| Compound | Symmetry | Case | Functional | Remark | Highest zone-center phonon [cm⁻¹] |
|---|---|---|---|---|---|
| triclinic C14H30Cl2N4O8 | P1 | at 4 GPa | PET-MAD-S 1.6+D3(BJ) (machine-learned potential) | without LO-TO splitting | 3506 |
| rhombohedral TaGaO2 | R-3m | - | MACE-MPA-0 (machine-learned potential) | without LO-TO splitting | 455 |
| cubic CaPb3 | Pm-3m | -3% biaxial strain in the (001) plane | PET-OMat-S (machine-learned potential) | without LO-TO splitting | 151 |
| orthorhombic MgHg5S6 | C222 | - | PBEsol+D3 | without LO-TO splitting | 369 |
| orthorhombic Ti6CrMn5 | Cmmm | - | MACE-MPA-0 (machine-learned potential) | without LO-TO splitting | 265 |
| CoRhAl | P3m1 | - | DFT-r2SCAN | doubtful; without LO-TO splitting | 373 |
| trigonal Co2NiPt3 | P3m1 | - | MACE-MPA-0 (machine-learned potential) | without LO-TO splitting | 253 |
| hexagonal YCu3B2 | P6/mmm | - | DFT-PBEsol | without LO-TO splitting | 452 |
| tetragonal Ir5Sn2 | P4/mmm | - | DFT-HSE06 | without LO-TO splitting | 223 |
| tetragonal Ir2PtAl3 | P4/mmm | - | rev-vdW-DF2 | without LO-TO splitting | 402 |
| ZnPb2SnTe4 | P2/m | - | MACE-MPA-0 (machine-learned potential) | without LO-TO splitting | 112 |
| cubic MgAuSb | F-43m | +2% biaxial strain in the (001) plane | DFT (LDA) | without LO-TO splitting | 213 |
| NaBaAgGeS4 | I-4 | - | PET-OMat-S (machine-learned potential) | without LO-TO splitting | 361 |
| cubic CsHgCl3 | Pm-3m | on the lattice of CsPbCl3 | DFT-PBEsol | without LO-TO splitting | 111 |
| CoRu2Sb | Fm-3m | - | DFT-PBEsol | without LO-TO splitting | 217 |
| orthorhombic TaSe5 | Cmcm | - | rVV10 | without LO-TO splitting | 282 |
| Au3Cu2 | R-3m | - | EAM (force field) | without LO-TO splitting | 192 |
| trigonal Ca2Ni3CuGaSi | P3m1 | - | MACE-MPA-0 (machine-learned potential) | without LO-TO splitting | 320 |
| orthorhombic RuCo2GeSi2 | Amm2 | - | PET-OMat-S (machine-learned potential) | without LO-TO splitting | 334 |
| tetragonal Rb2KNbO4 | I-42m | - | DFT-r2SCAN | without LO-TO splitting | 810 |
| Fe4P5O13 | P-1 | - | DFT-PBEsol | not the ground state; without LO-TO splitting | 831 |
| tetragonal Hf3VNi4 | P4/mmm | - | DFT-PBEsol | without LO-TO splitting | 233 |
| MoCo7 | P-6m2 | - | DFT-PBEsol | without LO-TO splitting | 299 |
| orthorhombic Ta3W13 | Amm2 | - | PET-OMAD-S (machine-learned potential) | without LO-TO splitting | 213 |